Computed values

With r2SCAN on HSE06 geometries, we obtain for Fe at an interstitial site (Fe$_\text{i}$) in β-silicon nitride (P6$_{3}$/m) (charge 0, spin 1, about S6 symmetry) a total spin population on the Fe atoms of 2.19 electrons, a total spin population on the N atoms of -0.06 electrons and a total spin population on the Si atoms of -0.13 electrons.
With DD-PBE0 on HSE06 geometries, we obtain for Fe at an interstitial site (Fe$_\text{i}$) in diamond cubic silicon (charge 0, spin 1, about Td symmetry) a total spin population on the Fe atoms of 2.06 electrons and a total spin population on the Si atoms of -0.06 electrons.
Calculations on a pair made of a Fe dopant on a Ga site and a vacancy on the N sublattice (FeGa–VN) in hexagonal gallium nitride (charge +1, spin 5/2, about Cs symmetry) with PBEsol on HSE06 geometries yield a total spin population on the Fe atoms of 3.74 electrons, a total spin population on the Ga atoms of 0.33 electrons and a total spin population on the N atoms of 0.92 electrons.
Calculations on a Fe dopant on an In site (FeIn) in bixbyite indium oxide (charge +1, spin 2, on the In site with 6 O at a mean 2.19 Å, about C2 symmetry) with PBEsol on HSE06 geometries yield a total spin population on the Fe atoms of 3.28 electrons, a total spin population on the In atoms of 0.05 electrons and a total spin population on the O atoms of 0.66 electrons.
With r2SCAN on HSE06 geometries, we obtain for Fe on Ti's site in anatase TiO2 (I41/amd) (charge +2, spin 2, about Cs symmetry) (remark: a lower, rearranged state exists) a total spin population on the Fe atoms of 2.42 electrons, a total spin population on the O atoms of 1.58 electrons and a total spin population on the Ti atoms of -0.01 electrons.
Calculations on Fe on Si's site in Si2N2O (Cmc21) (charge -1, spin 5/2, about C1 symmetry) with DD-PBE0 on HSE06 geometries yield a total spin population on the Fe atoms of 4.21 electrons, a total spin population on the N atoms of 0.51 electrons, a total spin population on the O atoms of 0.18 electrons and a total spin population on the Si atoms of 0.10 electrons.
Calculations on a Fe dopant on a Zr site (FeZr) in monoclinic zirconia (charge 0, spin 2, about C1 symmetry) with HSE06 (remark: the ground state is unsure) yield a total spin population on the Fe atoms of 3.74 electrons, a total spin population on the O atoms of 0.23 electrons and a total spin population on the Zr atoms of 0.04 electrons.
Calculations on a Fe dopant on a Ga site (FeGa) in monoclinic gallium oxide (charge 0, spin 5/2, on the Ga site with 6 O at a mean 2.00 Å, about Cs symmetry) with DD-PBE0 on HSE06 geometries yield a total spin population on the Fe atoms of 4.32 electrons, a total spin population on the Ga atoms of 0.03 electrons and a total spin population on the O atoms of 0.64 electrons.
Calculations on a Fe dopant on a Hf site (FeHf) in monoclinic hafnium oxide (P2$_{1}$/c) (charge -1, spin 5/2, about C1 symmetry) with DD-PBE0 on HSE06 geometries yield a total spin population on the Fe atoms of 4.29 electrons, a total spin population on the Hf atoms of 0.03 electrons and a total spin population on the O atoms of 0.68 electrons.
Calculations on a Fe dopant on a Sn site (FeSn) in tetragonal rutile tin dioxide (charge -1, spin 5/2, about D2h symmetry) with DD-PBE0 on HSE06 geometries yield a total spin population on the Fe atoms of 4.34 electrons, a total spin population on the O atoms of 0.63 electrons and a total spin population on the Sn atoms of 0.03 electrons.